DFT results

With HISS, we obtain for LaPt₄Al₃ (R-3m) a lowest Γ-point phonon frequency excluding acoustic modes (imaginary reported as negative) of 70.04 1/cm.

With DFT (PBEsol), we obtain for Hg₄SeTe₃ (Amm2) (remark: metallic, and in good metals electrons carry most of the heat; the lattice part leaves out scattering by electrons, so may be too high) a lowest Γ-point phonon frequency excluding acoustic modes (imaginary reported as negative) of 15.34 1/cm, a lattice thermal conductivity at 300 K, averaged over x, y and z of 1.296 W/m·K and a directionally averaged lattice thermal conductivity at 300 K without isotope scattering of 1.298 W/m·K.

Calculations on MgCoSb (F-43m) with r2SCAN meta-GGA yield a lowest Γ-point phonon frequency excluding acoustic modes (imaginary reported as negative) of 188.2 1/cm.

Calculations on SrZn₂O₃ (Immm) with MACE-MPA-0 (machine-learned potential) yield a lowest Γ-point phonon frequency excluding acoustic modes (imaginary reported as negative) of 86.96 1/cm.

With r2SCAN meta-GGA, we obtain for Sr₂NiCuSb₂ (P-6m2) a lowest Γ-point phonon frequency excluding acoustic modes (imaginary reported as negative) of 62.58 1/cm.

Calculations on Cs5AgCl4 (I4/mmm) (+1.6% uniaxial strain along [001], other dimensions held) with HSE06 hybrid DFT yield a lowest Γ-point phonon frequency excluding acoustic modes (imaginary reported as negative) of 16.92 1/cm.

Calculations on Fe₂NiRu₅ (I4/mmm) with DFT (PBEsol) yield a lowest Γ-point phonon frequency excluding acoustic modes (imaginary reported as negative) of 109.5 1/cm.

With PET-MAD-S 1.6 (machine-learned potential), we obtain for Cd4SSe2Te (R3m) a lowest Γ-point phonon frequency excluding acoustic modes (imaginary reported as negative) of 41.90 1/cm.

With DFT (PBEsol), we obtain for Lu₂OSeF₂ (R-3m) a lowest Γ-point phonon frequency excluding acoustic modes (imaginary reported as negative) of 53.80 1/cm, a mean clamped-ion dielectric constant of 5.114, a mean long-wavelength refractive index of 2.261 and a n_e − n_o of -0.092.

With DFT (PBEsol), we obtain for TaMoN₂ (P321) a lowest Γ-point phonon frequency excluding acoustic modes (imaginary reported as negative) of 105.2 1/cm.

Calculations on Ga₅AsSb₄ (R3m) with DFT (PBEsol) (remark: metallic, and in good metals electrons carry most of the heat; the lattice part leaves out scattering by electrons, so may be too high) yield a lowest Γ-point phonon frequency excluding acoustic modes (imaginary reported as negative) of 33.39 1/cm, a lattice thermal conductivity at 300 K, averaged over x, y and z of 18.13 W/m·K, a phonon thermal conductivity perpendicular to the c-axis at 300 K of 19.01 W/m·K and a directionally averaged lattice thermal conductivity at 300 K without isotope scattering of 18.47 W/m·K.

Calculations on BaCF (C2/m) with r2SCAN+D3(BJ)-ATM yield a lowest Γ-point phonon frequency excluding acoustic modes (imaginary reported as negative) of 57.13 1/cm, a mean clamped-ion dielectric constant of 2.801 and a mean long-wavelength refractive index of 1.673.

Calculations on MgIn₃O (Pm-3m) (keeping the MgY₃O lattice) with MACE-MPA-0 (machine-learned potential) yield a lowest Γ-point phonon frequency excluding acoustic modes (imaginary reported as negative) of -73.68 1/cm.

With MACE-MPA-0 (machine-learned potential), we obtain for Na₂LiRhCl₆ (R3) a lowest Γ-point phonon frequency excluding acoustic modes (imaginary reported as negative) of 64.62 1/cm.

Calculations on B₂NP (P-4m2) with r2SCAN+D3(BJ) yield a lowest Γ-point phonon frequency excluding acoustic modes (imaginary reported as negative) of 269.6 1/cm, a mean clamped-ion dielectric constant of 7.450 and a mean long-wavelength refractive index of 2.729.

Calculations on GeSi₅N₈ (F-43m) (under 6 GPa) with r2SCAN meta-GGA yield a lowest Γ-point phonon frequency excluding acoustic modes (imaginary reported as negative) of 302.6 1/cm, a lattice thermal conductivity at 300 K, averaged over x, y and z of 96.85 W/m·K and a directionally averaged lattice thermal conductivity at 300 K without isotope scattering of 104.1 W/m·K.

With r2SCAN meta-GGA, we obtain for IrPtSn₄ (P4/mmm) ((001) biaxial strain, ε_∥ = +1.6%, ε_⊥ = 0) a lowest Γ-point phonon frequency excluding acoustic modes (imaginary reported as negative) of 78.84 1/cm.

With SevenNet-l3i5 (machine-learned potential), we obtain for Fe2P-type Pd₂Ge a lowest Γ-point phonon frequency excluding acoustic modes (imaginary reported as negative) of 37.20 1/cm.

Calculations on Cu₂YGaSe₄ (I-42m) (keeping the Cu₂InGaSe₄ lattice) with DFT (PBEsol) yield a lowest Γ-point phonon frequency excluding acoustic modes (imaginary reported as negative) of 16.31 1/cm.

Calculations on ScGaN₂ (Cm) (uniaxial strain ∥ [010]: -2%) with DFT (PBEsol) yield a lowest Γ-point phonon frequency excluding acoustic modes (imaginary reported as negative) of 130.7 1/cm.

Calculations on LiTlZrF6 (P312) (+3% biaxial strain in the (0001) plane, other dimensions held) with r2SCAN meta-GGA yield a lowest Γ-point phonon frequency excluding acoustic modes (imaginary reported as negative) of 42.42 1/cm, a mean clamped-ion dielectric constant of 2.222, a mean long-wavelength refractive index of 1.490 and a n_e − n_o of 0.016.

With r2SCAN meta-GGA, we obtain for Zn₂SnSiP₄ (I-4) a lowest Γ-point phonon frequency excluding acoustic modes (imaginary reported as negative) of 97.22 1/cm, a lattice thermal conductivity at 300 K, averaged over x, y and z of 27.11 W/m·K, a phonon thermal conductivity perpendicular to the c-axis at 300 K of 27.75 W/m·K, a lattice thermal conductivity κ_L along c at 300 K of 25.84 W/m·K and a directionally averaged lattice thermal conductivity at 300 K without isotope scattering of 28.65 W/m·K.

Calculations on Ti₂W₂GeSi (P4mm) with DFT (PBEsol) yield a lowest Γ-point phonon frequency excluding acoustic modes (imaginary reported as negative) of 113.9 1/cm.

With DFT (PBEsol), we obtain for rhombohedral KNbO₃ (-0.5% (10-10) biaxial strain) a lowest Γ-point phonon frequency excluding acoustic modes (imaginary reported as negative) of 169.7 1/cm, a lattice thermal conductivity at 300 K, averaged over x, y and z of 8.658 W/m·K, a phonon thermal conductivity perpendicular to the c-axis at 300 K of 8.190 W/m·K, a lattice thermal conductivity κ_L along c at 300 K of 9.593 W/m·K and a directionally averaged lattice thermal conductivity at 300 K without isotope scattering of 8.705 W/m·K. As measured, unstrained KNbO3 (orthorhombic, Amm2) has a thermal conductivity of 4 W/(m K).